compound & symmetry & theory & volume [Å³/atom] \\
\hline
Hf3SnSe5Te3 & P3m1 & r2SCAN+rVV10 & 28 \\